Compound & System & Functional & Remark & Mean abs(C_Q) of ⁷¹Ga for 6 sites with Ga as that atom [MHz] & Minimum magnitude of C_Q(⁷¹Ga) over 6 such Ga sites [MHz] & Magnitude of the strongest ⁷¹Ga NMR quadrupolar coupling C_Q among 6 such Ga sites [MHz] & 1σ dispersion of the absolute quadrupole coupling constant C_Q of gallium-71 over 6 sites occupied by gallium [MHz] \\
\hline
amorphous In-Ga-Zn oxide (In:Ga:Zn = 3:1:2) & metal with a share of the trapped electrons at an O vacancy holding one H (charge -1; with two electrons trapped on metals) & LAK on r²SCAN geometries & such values missed their lab check; a learned potential made the glass; most sites may ionize in a larger cell; some sites aren't minima in HSE06; most sites are probably less stable than at charge +1 & 18.8 & 14.5 & 24.0 & 3.2 \\